Computed values

Q: What does harmonic transition-state theory on r2SCAN+rVV10//rev-vdW-DF2 give for the surface reaction HCOOH* → HCO* + OH* on Rh(211) precovered with 1.7 (Cp)/nm² (1.78 nm² surface supercell) (remark: the same calculation in rev-vdW-DF2 missed its lab check on clean surfaces' barriers; the search may have missed a lower arrangement of the layer; any barrier to entering the layer is left out; the slab's lower magnetic state isn't used)?
A: The log10 of the unblocked reaction probability per gas-surface encounter at 300 °C (no blocking by the layer) is 0.0.

Task: estimate the harmonic transition-state theory on RPBE//rev-vdW-DF2 result for the reaction (CH3)2NNH2* → N(CH3)2* + NH2* on Ru(0001) precovered with 1.3 PhEt per nm² (1.59 nm² cell, PhEt: ethylbenzene) (remark: any barrier to entering the layer is left out; may be too fast, as any rise to the separated fragments isn't counted).
Answer: log10 of the unblocked reaction probability per gas-surface encounter at 300 °C (no blocking by the layer) -8.7

Q: What does harmonic transition-state theory on r2SCAN+rVV10//rev-vdW-DF2 give for HCHO* dissociation into CH2* + O* on the Ir(111) surface at an acac coverage of 3.1 nm⁻² (1.61 nm² cell, acac: acetylacetonate) (remark: the same calculation in rev-vdW-DF2 missed its lab check on clean surfaces' barriers; the layer has a lower arrangement that the search missed; the barrier may be too high, as the path starts above the reactants' lowest state; the search may have missed a lower arrangement of the layer)?
A: The log10 of the unblocked reaction probability per gas-surface encounter at 300 °C (no blocking by the layer) is -8.4.

Task: estimate the harmonic transition-state theory on rev-vdW-DF2 result for chd* → cyclo[CH2CHCHCHCHCH]* + H* on the (110) facet of Mo precovered with 3.6 N(CH3)2 per square nanometre (1.12 nm² cell, chd: 1,3-cyclohexadiene) (remark: this method missed its lab check on clean surfaces' barriers; the layer rearranges into a higher form than its reference, and a lower one may exist; any barrier to entering the layer is left out; may be too fast, as any rise to the separated fragments isn't counted).
Answer: log10 of the unblocked reaction probability per gas-surface encounter at 300 °C (no blocking by the layer) 0.0